Computed values

Q: What does r2SCAN+rVV10 give for an O atom (in C5HF6O2; bonded to C) of reacted hexafluoroacetylacetone (enol) (split into C5HF6O2 (on Zn) and H (on O)) on hydroxylated wurtzite ZnO(10$\bar{1}$0), with 3.0 terminal OH, 3.0 bridging OH and 3.0 H$_{2}$O per nm² of surface (coverage 0.75 per nm²) (remark: other products may be lower)?
A: The oxygen–carbon bond length is 1.24 Å and the height along the surface normal, measured from the adsorbate-free slab's topmost heavy atom is 0.2 Å.

Task: estimate the r2SCAN+rVV10 result for an O atom (bonded to C and P; one of 3 alike) of intact adsorbed PO(OMe)3 on bare Cu(111) (coverage 1.14 per nm²).
Answer: oxygen–carbon bond length 1.45 Å, oxygen–phosphorus bond length 1.57 Å and height along the surface normal, measured from the adsorbate-free slab's topmost heavy atom 4.2 Å

Task: estimate the r2SCAN+rVV10 result for an O atom (in CHNiO2; bonded to C and Ni; one of 2 alike) of the adsorbed product of the step O-Ni(C5H5)* + HCOOH → O-Ni(O2CH)* + CpH (earlier: NiCp2 binds at O-H and loses Cp as CpH) on hydroxylated α-cristobalite SiO$_{2}$(101) (single silanols, 4.9 OH/nm²) (coverage 0.61 per nm²) (remark: the product may have lower forms).
Answer: oxygen–carbon bond length 1.25 Å, oxygen–nickel bond length 2.02 Å and height along the surface normal, measured from the adsorbate-free slab's topmost heavy atom 2.4 Å

Q: What does r2SCAN+rVV10 give for an O atom (bonded to C and Si, and to Ti of the surface; one of 2 alike) of intact adsorbed Si(nPr)(OMe)3 on hydroxylated anatase TiO$_{2}$ (001) facet with 4.7 singly coordinated OH groups per nm² (coverage 0.78 per nm²) (remark: the real surface's full reconstruction is left out)?
A: The oxygen–carbon bond length is 1.41 Å, the oxygen–silicon bond length is 1.81 Å, the adsorbate–surface O–Ti bond length is 2.06 Å and the height along the surface normal, measured from the adsorbate-free slab's topmost heavy atom is 0.4 Å.

Task: estimate the r2SCAN+rVV10 result for an O atom (bonded to C, and to 2 W of the surface) of intact adsorbed butanal on adsorbate-free W(110) (coverage 0.88 per nm²).
Answer: oxygen–carbon bond length 1.44 Å, length of the shortest bond from oxygen to surface tungsten 2.07 Å, maximum bond length r$_{max}$(O–W_surf) 2.26 Å and height along the surface normal, measured from the adsorbate-free slab's topmost heavy atom 1.6 Å

Q: What does r2SCAN+rVV10 give for an O atom (bonded to C, and to Hf of the surface) of intact adsorbed W(CO)6 on HfO$_{2}$($\bar{1}$11) (monoclinic, fluorinated, F coverage 18.3 nm⁻²) (coverage 0.76 per nm²) (remark: the surface is metastable, as it has a lower form; a bond of the surface opens)?
A: The oxygen–carbon bond length is 1.17 Å, the adsorbate–surface O–Hf bond length is 2.43 Å and the height along the surface normal, measured from the adsorbate-free slab's topmost heavy atom is 0.2 Å.

Q: What does r2SCAN+rVV10 give for an O atom (bonded to C and Si, and to Mo of the surface; one of 2 alike) of intact adsorbed Si(OEt)4 on O(2×1)/Mo(110) with threefold-hollow adsorption at θ_O = 0.5 (coverage 0.89 per nm²) (remark: at best metastable, as a reacted form is lower)?
A: The oxygen–carbon bond length is 1.47 Å, the oxygen–silicon bond length is 1.67 Å, the adsorbate–surface O–Mo bond length is 2.57 Å and the height along the surface normal, measured from the adsorbate-free slab's topmost heavy atom is 1.3 Å.

Q: What does r2SCAN+rVV10 give for an O atom (bonded to C, and to Al of the surface) of intact adsorbed acetic acid on bare non-crystalline Al$_{2}$O$_{3}$ (coverage 0.90 per nm²) (remark: one small patch, and a learned potential made the glass; at best metastable, as a reacted form is lower)?
A: The oxygen–carbon bond length is 1.26 Å, the adsorbate–surface O–Al bond length is 1.89 Å and the height along the surface normal, measured from the adsorbate-free slab's topmost heavy atom is 0.2 Å.

Task: estimate the r2SCAN+rVV10 result for an O atom (in C6O5W; bonded to C; 5.1 Å above the adsorbate-free surface's top heavy atom; one of 2 alike) of reacted W(CO)6 (split into C6O5W (on Ga and N) and O (on Ga)) on GaN(10$\bar{1}$0) (clean surface) (coverage 1.01 per nm²) (remark: other products may be lower).
Answer: oxygen–carbon bond length 1.14 Å

Q: What does r2SCAN+rVV10 give for an O atom (in C5H7O2; bonded to C, and to Si of the surface; one of 2 alike) of reacted acetylacetone (enol) (split into C5H7O2 (on Si) and H (on Si)) on bare Si(111), with adatoms and rest atoms (2×2) (coverage 0.65 per nm²) (remark: the real surface's full reconstruction is left out; other products may be lower)?
A: The oxygen–carbon bond length is 1.31 Å, the adsorbate–surface O–Si bond length is 1.74 Å and the height along the surface normal, measured from the adsorbate-free slab's topmost heavy atom is 1.4 Å.

Task: estimate the r2SCAN+rVV10 result for an O atom (bonded to C, and to Si of the surface) of intact adsorbed acetylacetone (enol) on clean, dimerized Si$_{0.5}$Ge$_{0.5}$(100) with p(2x2) dimer buckling (coverage 0.82 per nm²) (remark: one random arrangement of the alloy).
Answer: oxygen–carbon bond length 1.38 Å, adsorbate–surface O–Si bond length 1.69 Å and height along the surface normal, measured from the adsorbate-free slab's topmost heavy atom 1.1 Å

Task: estimate the r2SCAN+rVV10 result for an O atom (in C5HF6O2; bonded to C, and to Mg of the surface; accepting an H bond from O; one of 2 alike) of reacted hexafluoroacetylacetone (enol) (split into C5HF6O2 (on Mg) and H (on O)) on MgO(100) (clean surface) (coverage 0.71 per nm²) (remark: other products may be lower).
Answer: oxygen–carbon bond length 1.24 Å, adsorbate–surface O–Mg bond length 2.24 Å, d(H···A) of the H-bond accepted from O 1.97 Å and height along the surface normal, measured from the adsorbate-free slab's topmost heavy atom 2.2 Å